DFT results

Compound; Theory; Remark; Result
Pm-3m FeNi3(111) on P63/mmc LaSeF(0001); r2SCAN+rVV10 with HSE06 band edges; this method failed a lab check: a barrier's change between two metals on one substrate; "electron barrier 0.0596 eV; hole barrier 2.39 eV"
C15 ScNi2 (111)/trigonal La2O2Se (0001) interface; r2SCAN+rVV10 with HSE06 band edges; this method failed a lab check: a barrier's change between two metals on one substrate; "electron barrier 0.771 eV; hole barrier 2.49 eV"
Ni (111)/orthorhombic perovskite-type CaSnO3 (001); r2SCAN+rVV10 with HSE06 band edges; -; electron barrier 0.607 eV
Pnma Ru2Si(001) on Pbcm CaNb2O4(010); r2SCAN+rVV10 with HSE06 band edges; this method failed a lab check: a barrier's change between two metals on one substrate; "electron barrier 2.06 eV; hole barrier 0.0294 eV"